| Formula | Space group | expt. | Functional | Remark | K/G | Longitudinal elastic wave velocity (vl) [km s⁻¹] | Transverse sound velocity [km s⁻¹] | Mean sound velocity vm [km s⁻¹] | Debye characteristic temperature [K] | Minimum lattice thermal conductivity [W/(m·K)] |
|---|---|---|---|---|---|---|---|---|---|---|
| Na2CuRhO4 | P2/m | - | r2SCAN | - | 1.84 | 6.37 | 3.58 | 3.98 | 542 | 1.6 |
| As2S3 (arsenious sulfide) | C2/m | As2S3 (amorphous): longitudinal speed of sound 2.6 km/s (298 K), transverse speed of sound 1.49 km/s (290 K), Debye temperature 450 K (calorimetric, glass, from Cp-T curves up to Tg, ±50 K, heat capacity curves) | r2SCAN+rVV10 | - | 1.31 | 3.68 | 2.26 | 2.49 | 266 | 0.58 |
| Li2SrGeS4 | I-42m | - | r2SCAN | - | 1.76 | 5.14 | 2.93 | 3.25 | 351 | 0.80 |
| MnPd6Cu | P4/mmm | - | r2SCAN | metallic, and in good metals electrons carry most of the heat | 3.21 | 4.70 | 2.21 | 2.48 | 303 | 0.85 |
| CeCuOS | P4/nmm | - | r2SCAN | - | 2.09 | 4.76 | 2.57 | 2.87 | 336 | 0.85 |
| Sn4GeTe5 | R-3m | Sn0.8Ge0.2Te (alloy, NaCl type, Fm-3m): Debye temperature 130 K (powder, effective value for Sn atoms, cubic phase, p-type, Mössbauer recoilless fraction) | r2SCAN+rVV10 | - | 1.38 | 3.82 | 2.32 | 2.57 | 244 | 0.48 |
| SrPdV2O8 | P-3m1 | - | r2SCAN | - | 4.23 | 5.22 | 2.21 | 2.50 | 304 | 0.89 |
| Ba2BiGeS5 | Cmc21 | - | r2SCAN+rVV10 | metallic, and in good metals electrons carry most of the heat | 1.96 | 3.86 | 2.13 | 2.37 | 236 | 0.50 |
| V2Rh3Pt3 | P-6m2 | - | r2SCAN | metallic, and in good metals electrons carry most of the heat | 2.47 | 5.25 | 2.69 | 3.01 | 372 | 1.0 |
| Ba2YAg5Se6 | C2/m | - | r2SCAN+rVV10 | - | 2.54 | 3.55 | 1.80 | 2.02 | 205 | 0.46 |
| Sr2NiZn2 | C2/m | - | r2SCAN | metallic, and in good metals electrons carry most of the heat | 2.52 | 3.33 | 1.70 | 1.90 | 192 | 0.43 |
| Ba3Sr3Ca2 | Immm | - | r2SCAN | metallic, and in good metals electrons carry most of the heat | 2.29 | 2.54 | 1.33 | 1.49 | 115 | 0.20 |
| Pd12In3Al | P4/mmm | - | r2SCAN | metallic, and in good metals electrons carry most of the heat | 4.03 | 4.48 | 1.93 | 2.18 | 260 | 0.74 |
| Mg2NbRh3 | P-3m1 | - | r2SCAN | metallic, and in good metals electrons carry most of the heat | 2.08 | 5.80 | 3.14 | 3.50 | 422 | 1.1 |
| Mg4AuSn3 | P4/mmm | - | r2SCAN | metallic, and in good metals electrons carry most of the heat | 4.59 | 3.43 | 1.41 | 1.59 | 169 | 0.44 |
| Ca8AuSb5 | I-4 | - | r2SCAN+rVV10 | - | 1.76 | 4.03 | 2.29 | 2.54 | 245 | 0.50 |